DFT results

formula	symmetry	theory	calculated electronic band gap [eV]
Re3InN6	No. 182	HSE06 hybrid DFT	1.1
Ta3AuBi12O28	No. 1	HSE06 hybrid DFT	2.5
NbAg8P7N16	No. 5	r2SCANh	2.8
GaB4As5	C2	HSE06 with spin-orbit coupling	1.5